Computed values

PET-OMat-S (machine-learned potential) run on CrMnIrNi (space group Pmmm) (remark: not the ground state; without LO-TO splitting) finished: highest phonon wavenumber at q = 0 (without LO–TO splitting) = 238 cm^-1
PET-OMat-S (machine-learned potential) run on Nb₂TiVO₈ (space group Cmmm) finished: B0 = 189 GPa